At the MACE-MPA-0 (machine-learned potential) level, monoclinic Cd2CaRb2Te4 (space group C2/m, monoclinic) shows an atomic volume of 38.1 Å^3/atom.

According to SOGGA, cubic Co4AlNb (space group F-43m, cubic) has an atomic volume of 11.7 Å^3/atom.

According to LDA, trigonal AlSiCN (space group P3m1, trigonal) (-1.2% isotropic strain within the (0001) plane) has an atomic volume of 10.0 Å^3/atom.

At the optPBE-vdW level, antifluorite Li2Po shows an atomic volume of 25.3 Å^3/atom.

At the PET-OMat-S (machine-learned potential) level, tetragonal Pt4Ti3 (space group I4/mmm, tetragonal) shows an atomic volume of 16.1 Å^3/atom.

According to MACE-MPA-0 (machine-learned potential), Cu2SiS3 (space group Imm2) (-0.75% biaxial strain in the (010) plane) has an atomic volume of 17.6 Å^3/atom.

At the r²SCAN level, monoclinic TiSrBaSe4 (space group P21/m, monoclinic) shows an atomic volume of 30.7 Å^3/atom.

At the GGA-PBEsol level, monoclinic NbTaSn2O7 (space group Cm, monoclinic) (+3% strain applied along the [001] axis) shows an atomic volume of 14.0 Å^3/atom.

At the HISS level, hexagonal AuF3 (space group P6322, hexagonal) shows an atomic volume of 14.7 Å^3/atom.

According to SCAN, hexagonal NbTiCAs (space group P-6m2, hexagonal) has an atomic volume of 13.7 Å^3/atom.

At the rMS-RPBEl level, cubic ScLuYb6O2 (space group Fm-3m, cubic) shows an atomic volume of 24.0 Å^3/atom.

At the PBEsol+D3 level, monoclinic AlInBP3 (space group Cm, monoclinic) shows an atomic volume of 18.4 Å^3/atom.